Crystal  Case  Functional  Remark  Infrared intensity (per cell, field normal to the surface) [km/mol]
(101)-oriented alpha-cristobalite SiO2 with 4.9 Q3 Si-OH surface sites per nm²  band of the antisymmetric C-H stretch of CH2 bonded to C and Zn (one mode per cell) at the reacting site after the step O-SiMe3* + ZnEt2 → O-ZnEt* + SiMe3Et (earlier: SiMe3(NMe2) binds at O-H and loses NMe2 as HNMe2), slab model with a cell area of 1.6 nm²  DFT-PBEsol  not checked against measurements; the product may have lower forms  1.2